HSE06 predicts that a defect pair of beryllium at the boron position and carbon at the nitrogen position (BeB–CN) in h-BN (at the measured lattice, charge 0, spin 1, about C2v symmetry, nucleus: B with 3 N at 1.44 to 1.45 Å, 3.74 Å from the atom with the most spin, mean of 2 alike) (remark: the ground state is unsure; in a test radical the isotropic part was over 25% off the all-electron value) has a principal ¹¹B hyperfine coupling constant of smallest magnitude of 2.39 MHz, a middle ¹¹B hyperfine tensor eigenvalue (ordered by magnitude) of 2.57 MHz, a ¹¹B principal hyperfine component A_zz (largest in magnitude) of 5.41 MHz and a core-polarization correction to the ¹¹B Fermi-contact hyperfine coupling of -0.31 MHz.